Calculated properties

PBE run on orthorhombic ordered Cd0.2Zn0.8O (space group Imm2) finished: formation energy = -1.48 eV per atom